DFT results

Task: estimate the r2SCAN result for Ag3Sn2Ge3P6 (space group I-43m).
Answer: mass per unit volume 5.47 g/cm^3, formation energy with respect to competing phases -12 meV per atom and crystal binding energy relative to isolated atoms 3.43 eV atom⁻¹

Task: estimate the r2SCAN+rVV10 result for ZrNbN2 (space group P4/mmm).
Answer: mass per unit volume 7.78 g/cm^3, formation energy with respect to competing phases 132 meV per atom, crystal binding energy relative to isolated atoms 7.18 eV atom⁻¹ and total density of states (TDOS) at EF 0.44 per eV per atom

Task: estimate the r2SCAN+rVV10 result for cubic perovskite caesium cadmium bromide (space group Pm-3m).
Answer: mass per unit volume 4.86 g/cm^3, formation energy with respect to competing phases 18 meV per atom and crystal binding energy relative to isolated atoms 2.79 eV atom⁻¹
When CsCdBr3 (hexagonal, P63/mmc) is measured, the density is 4.77 g/cm³.

Q: What does r2SCAN give for SrWN3 (space group C2/m)?
A: The mass per unit volume is 6.85 g/cm^3, the formation energy with respect to competing phases is 72 meV per atom and the crystal binding energy relative to isolated atoms is 5.62 eV atom⁻¹.

Task: estimate the r2SCAN+rVV10 result for Mg4Te3S (space group Pmm2).
Answer: mass per unit volume 3.51 g/cm^3, formation energy with respect to competing phases 44 meV per atom and crystal binding energy relative to isolated atoms 3.38 eV atom⁻¹

Task: estimate the r2SCAN result for W26Os (space group Im-3m) (treated as non-magnetic).
Answer: mass per unit volume 19.29 g/cm^3, crystal binding energy relative to isolated atoms 7.94 eV atom⁻¹ and total density of states (TDOS) at EF 0.488 per eV per atom

Q: What does r2SCAN give for Ca2CuIn3 (space group P3m1)?
A: The mass per unit volume is 5.41 g/cm^3, the formation energy with respect to competing phases is 86 meV per atom, the crystal binding energy relative to isolated atoms is 2.95 eV atom⁻¹ and the total density of states (TDOS) at EF is 0.46 per eV per atom.

Q: What does r2SCAN+rVV10 give for yttrium borate (space group P21/c)?
A: The mass per unit volume is 4.17 g/cm^3 and the crystal binding energy relative to isolated atoms is 7.23 eV atom⁻¹.